{"compound": "K2O", "space_group": "Fd-3m, cubic", "method": "DFT (r2SCAN)", "incompressibility [GPa]": 11}
{"compound": "Mn4Ni3Cu9", "space_group": "P4/mmm", "method": "DFT (r2SCAN)", "heat of formation [eV/atom]": -0.07}
{"compound": "Cu7Te2", "space_group": "P-3m1, trigonal", "system": "no spin", "method": "r2SCAN+rVV10", "calculated density [g/cc]": 8.01, "atomization energy per atom [eV/atom]": 3.80, "Fermi-level density of states [per eV per atom]": 0.239}
{"compound": "NiTh4N4", "space_group": "I4/mmm, tetragonal", "method": "DFT (r2SCAN)", "incompressibility [GPa]": 172}